Calculated properties

With r2SCAN meta-GGA, we obtain for cubic AlAs (aluminum arsenide) (No. 216) (under [111] uniaxial compressive stress) a stiffness of the softest long-wavelength acoustic mode at 12% compressive strain of 22.4 GPa and a stiffness of the softest long-wavelength acoustic mode at 18% compressive strain of 12.7 GPa.